PBEsol predicts that the AlAuCa (10-10) surface in P-62m (18.5 Å thin film) has a surface energy σ of 0.98 J/m2. MACE-MPA-0 (machine-learned potential) gives the (010) surface of Cd4ZnSe2Te3 in Imm2 (6.6 Å film) a surface energy σ of 0.22 J/m2. HSE06 gives the Sc$_3$Si (100) surface in Pnma (10.7 Å thin film) (remark: doubtful: it includes the strain energy of another functional's geometry) a surface energy σ of 1.62 J/m2. PBEsol+SOC predicts that the (100) surface of BaPt2Al2 in P4/nmm (8.9 Å film) (remark: doubtful: it includes the strain energy of another functional's geometry) has a surface energy σ of 0.96 J/m2. HSE03 predicts that the Al$_8$Au (001) surface in I4/mmm (4.0 Å thin film) (remark: doubtful: it includes the strain energy of another functional's geometry) has a surface energy σ of 0.95 J/m2. HSE06 gives the CdS$_2$SeZn$_2$ (11-20) surface in R3m (7.9 Å thin film) a surface energy σ of 0.26 J/m2. r2SCAN predicts that the (010) face of germania (GeO$_2$) in Pna2$_1$ (10.8 Å thin film) has a surface energy σ of 1.60 J/m2. optB88-vdW predicts that the Ge$_2$LaNiRu (100) surface in I-4m2 (6.1 Å thin film) (remark: doubtful: it includes the strain energy of another functional's geometry) has a surface energy σ of 1.61 J/m2. r2SCAN+D3(BJ)+SOC gives the Ag$_2$Pt$_3$ (110) surface in I4/mmm (5.9 Å thin film) (remark: doubtful: it includes the strain energy of another functional's geometry) a surface energy σ of 2.09 J/m2. HISS gives the HfPdSi (10-10) surface in P-62m (18.9 Å thin film) (remark: doubtful: it includes the strain energy of another functional's geometry) a surface energy σ of 2.11 J/m2. vdW-DF-cx gives the (110) surface of Heusler Co2MnGa in Fm-3m (8.0 Å film) (remark: doubtful: it includes the strain energy of another functional's geometry) a surface energy σ of 2.70 J/m2. LDA predicts that the HfP$_2$Sc (110) surface in I4$_1$/amd (7.4 Å thin film) (remark: doubtful: it includes the strain energy of another functional's geometry) has a surface energy σ of 1.96 J/m2. HSE06 gives the CdCsLiTe$_2$ (100) surface in I-4m2 (6.9 Å thin film) a surface energy σ of 0.38 J/m2. r2SCAN+rVV10 predicts that the (11-20) surface of Ti4TaRu3Cu2 in R3m (8.7 Å film) has a surface energy σ of 2.45 J/m2. PBEsol gives the Hf$_4$InSn (101) surface in P4/mcc (4.3 Å thin film) a surface energy σ of 1.59 J/m2. HSE06 gives the (110) face of lautite (AsCuS) in Pnma (5.3 Å thin film) (remark: doubtful: it includes the strain energy of another functional's geometry) a surface energy σ of 0.54 J/m2. r2SCAN gives the Al$_3$CoNiRh (11-20) surface in P3m1 (4.1 Å thin film) (remark: doubtful) a surface energy σ of 2.03 J/m2. LDA predicts that the (100) surface of BiBO3 in P21/c (12.4 Å film) (remark: doubtful: it includes the strain energy of another functional's geometry) has a surface energy σ of 0.37 J/m2. r2SCAN gives the Ge$_2$TaZr$_2$ (100) surface in P4/mbm (10.4 Å thin film) a surface energy σ of 2.46 J/m2. PBEsol predicts that the AuBaSbTe$_3$ (010) surface in P2$_1$/m (4.4 Å thin film) has a surface energy σ of 0.33 J/m2. HSE06 gives the ordered Mg$_{0.2}$Cd$_{0.8}$S$_{0.6}$Te$_{0.4}$ (100) surface in I-4m2 (6.5 Å thin film) a surface energy σ of 0.36 J/m2. LDA gives the BiCa (110) surface in P4/mmm (5.2 Å thin film) (remark: doubtful: it includes the strain energy of another functional's geometry) a surface energy σ of 0.71 J/m2. HSE06 gives the Au$_6$MgZn$_5$ (001) surface in Immm (13.1 Å thin film) (remark: doubtful: it includes the strain energy of another functional's geometry) a surface energy σ of 0.87 J/m2. HSE06 gives the (001) surface of IrBi2 in C2/m (11.4 Å film) (remark: doubtful: it includes the strain energy of another functional's geometry) a surface energy σ of 0.51 J/m2.